| crystal | symmetry | case | theory | remark | result |
|---|---|---|---|---|---|
| tetragonal ordered Hf₂Sn₀.₅Ge₀.₅ | P4/mcc | aluminum-for-germanium substitution (Al_Ge), 25% Al | HSE06 | - | average DOS within approximately ±0.4 eV of the Fermi level 0.353 states/eV per atom |
| rhombohedral Y₃Rh₂ intermetallic | R-3 | neutral interstitial hydrogen (Hᵢ), 30-atom cell, from the pure elements | HSE06 | doubtful: it includes the strain energy of another functional's geometry | formation enthalpy -0.87 eV |
| cubic ScNi₄Cu intermetallic | F-43m | neutral scandium vacancy defect (Vac_Sc), 24-atom cell, from the pure elements | PBEsol | - | formation enthalpy 5.08 eV |
| Mg3YSc3 | - | (0001) film, about 13 Å thick (on the ordered crystal's own axes) | HSE06 | - | theoretical E_gap 0.00 eV |
| orthorhombic K₃NbSe₂Te₂(110) surface | Fmm2 | 20.2 Å film | HISS | - | electron affinity χ 3.52 eV |
| rhombohedral sodium silver bismuth bromide NaAg₂BiBr₆ | R3 | neutral interstitial oxygen (Oᵢ), 30-atom cell, from the pure elements | MACE-MPA-0 (machine-learned potential) | - | formation enthalpy 0.16 eV |
| Ti3Co2Au3 | P-62m | (10-10) surface, 17.6 Å film | PBEsol | - | average DOS within approximately ±0.2 eV of the Fermi level 0.888 states/eV per atom |
| orthorhombic ordered Mg₀.₇₅Cd₀.₂₅O | Pmn2₁ | copper-for-magnesium substitution (Cu_Mg) (site 2 of 2), 1 in 12 | B1WC | - | theoretical maximum gap around the Fermi energy 2.440 eV; theoretical E_LUMO − E_HOMO 2.440 eV; cell spin magnetic moment 1 μ_B; largest atomic spin magnetic moment 0.712 μ_B |